Within LAK + Boltzmann transport with a constant mean free path, full-Heusler Ni2NbGa (cell and coordinates from the r²SCAN meta-GGA) (remark: the same calculation in r2SCAN missed its lab check; the lattice has imaginary phonons at 295 K in one or more functionals) is found to have a Hall carrier density at 295 K from the absolute value of the average Hall coefficient of 2.05 ×10²² cm⁻³ and a 295 K Hall mobility per nm of MFP of 2.43 cm² V⁻¹ s⁻¹.
Within LAK + Boltzmann transport with a constant mean free path, MoPt in Pmma (crystal structure from r2SCAN, cell edges b, a, c in order of increasing length) (remark: the same calculation in r2SCAN missed its lab check; so anisotropic that a polycrystal's value can lie far from the mean) is found to have a Hall carrier density at 295 K from the absolute value of the average Hall coefficient of 3.35 ×10²² cm⁻³ and a 295 K Hall mobility per nm of MFP of 1.75 cm² V⁻¹ s⁻¹.
LuPt2Si2 in I4/mmm (cell and coordinates from the r²SCAN meta-GGA) was studied in r²SCAN + Boltzmann transport with a constant mean free path (remark: this method missed its lab check), where its Hall carrier density at 295 K from the absolute value of the average Hall coefficient equals 4.47 ×10²² cm⁻³ and its 295 K Hall mobility per nm of MFP equals 1.24 cm² V⁻¹ s⁻¹.
Within r²SCAN + Boltzmann transport with a constant mean free path, Ni13In9 in C2/m (r2SCAN structure, axes b < c < a) (remark: this method missed its lab check; the bands' parts of the mean Hall coefficient nearly cancel, so unequal scattering could change even its sign) is found to have a Hall carrier density at 295 K from the absolute value of the average Hall coefficient of 5.84 ×10²² cm⁻³ and a 295 K Hall mobility per nm of MFP of 0.625 cm² V⁻¹ s⁻¹.
V3GeC in Cmcm (DFT-r2SCAN optimised structure, a_0 < c_0 < b_0) was studied in LAK + Boltzmann transport with a constant mean free path (remark: the same calculation in r2SCAN missed its lab check; so anisotropic that a polycrystal's value can lie far from the mean), where its Hall carrier density at 295 K from the absolute value of the average Hall coefficient equals 2.27 ×10²² cm⁻³ and its 295 K Hall mobility per nm of MFP equals 1.78 cm² V⁻¹ s⁻¹.
fully lithiated graphite (LiC6) (cell and coordinates from the r²SCAN meta-GGA) was studied in LAK + Boltzmann transport with a constant mean free path (remark: the same calculation in r2SCAN missed its lab check; so anisotropic that a polycrystal's value can lie far from the mean), where its Hall carrier density at 295 K from the absolute value of the average Hall coefficient equals 2.42 ×10²² cm⁻³ and its 295 K Hall mobility per nm of MFP equals 2.04 cm² V⁻¹ s⁻¹.
MoPt2-type WPt2 (r2SCAN-relaxed structure, a < b < c) was studied in r²SCAN+SOC + Boltzmann transport with a constant mean free path (remark: the same calculation in r2SCAN missed its lab check; so anisotropic that a polycrystal's value can lie far from the mean), where its Hall carrier density at 295 K from the absolute value of the average Hall coefficient equals 4.04 ×10²² cm⁻³ and its 295 K Hall mobility per nm of MFP equals 1.65 cm² V⁻¹ s⁻¹.
Within LAK + Boltzmann transport with a constant mean free path, B2 RuAl in Pm-3m (r2SCAN structure) (remark: the same calculation in r2SCAN missed its lab check) is found to have a Hall carrier density at 295 K from the absolute value of the average Hall coefficient of 4.40 ×10²² cm⁻³ and a 295 K Hall mobility per nm of MFP of 2.54 cm² V⁻¹ s⁻¹.